Within PET-OMAD-S (machine-learned potential), a (1 0 0)-oriented tetragonal Ti3Sn surface in I4/mmm (6.0 Å slab) is found to have a surface energy of 1.71 J/m2.
Measurements on Al (Fm-3m) find a mean surface energy of 0.98 J/m². Within PET-OMAD-S (machine-learned potential), the (110) surface of Al in I4/mmm (10.0 Å film) (remark: doubtful) is found to have a surface energy of 1.07 J/m2.
Within LDA, a neutral S vacancy defect (Vac_{S}) (site 5 of 5) in rhombohedral Cd6HgS5Se2 in R3m (relative to the pure elements, supercell of 42 atoms) (remark: doubtful: it includes the strain energy of another functional's geometry) is found to have a defect formation energy of 3.19 eV.
A neutral As vacancy defect (Vac_{As}) in orthorhombic Al4PAsSb2 in Amm2 (relative to the pure elements, supercell of 48 atoms) was studied in HSE06 (remark: doubtful: it includes the strain energy of another functional's geometry), where its defect formation energy equals 4.28 eV.
A (10-10)-cut slab of Mn3Ga (~9 Å thick) was studied in HSE06 (remark: not the ground state; doubtful: the result may owe much to the strain of another method's geometry), where its density of states within about 0.2 eV of the Fermi level equals 0.392 states/eV per atom and its spin polarisation near the Fermi level equals -30.37 %.
Within TM, orthorhombic NbTi3O8 in Pmm2 is found to have a density of states within about 0.4 eV of the Fermi level of 0.490 states/eV per atom.
Within r2SCAN, a (0 0 1)-oriented orthorhombic LaRhGe2 surface in Cmcm (4.3 Å slab) is found to have a mean distance to the nearest neighbour of 2.637 Å, a distance between the film's outermost nuclei of 2.308 Å and a shortest distance between two atoms of 2.444 Å.
a (0 0 1)-oriented tetragonal HfTaGe surface in P4/nmm (14.8 Å slab) was studied in MGGAC, where its density of states within about 0.2 eV of the Fermi level equals 0.957 states/eV per atom.
Within PBEsol, substitutional Al on the Ge site (Al_{Ge}) in orthorhombic EuHgGeSe4 in Ama2 (1 of 4 replaced) is found to have a net spin moment of the cell of 27 μB and a largest spin moment on one atom of 6.705 μB.
The (11-20) surface of Ir2BiO6 in P-31m (10.6 Å film) was studied in HISS (remark: not the ground state; doubtful), where its ionization energy equals 6.37 eV.
Substitutional Cu on the Fe site (Cu_{Fe}) in trigonal Ba3CaFe2O9 in P-3m1 (1 of 6 replaced) was studied in DD-PBE0, where its theoretical widest gap near the Fermi level equals 0.828 eV, its theoretical gap between filled and empty levels equals 0.765 eV, its net spin moment of the cell equals 3 μB and its largest spin moment on one atom equals 2.372 μB.
Within SG4, orthorhombic La3AlGa3 in Imm2 is found to have a theoretical band gap of 0.00 eV.
Substitutional As on the Ta site (As_{Ta}) in 2H-TaSe2 in P6_3/mmc (1 of 8 replaced) was studied in r2SCAN+D3(BJ), where its density of states within about 0.4 eV of the Fermi level equals 0.479 states/eV per atom.
a (1 0 1)-oriented tetragonal Mg2PdSn2 surface in I4_1/amd (9.1 Å slab) was studied in r2SCAN+rVV10, where its work function equals 3.85 eV.
a (0 0 1)-oriented monoclinic RhPt8Al2 surface in C2/m (5.9 Å slab) was studied in PBEsol, where its density of states within about 0.2 eV of the Fermi level equals 0.934 states/eV per atom.
tetragonal MgIr2O6 in P4_2/mnm was studied in HSE06 (remark: doubtful: it includes the strain energy of another functional's geometry), where its energy of formation equals -1.09 eV/atom.